Computed values

We ran ωB97M-V//ωB97X-D3(BJ) on the gas-phase dissociation Ti(OtBu)4⁺ → Ti(OtBu)3⁺ + OtBu (remark: not checked against measurements) and found that its dissociation energy at 0 K is 2.10 eV.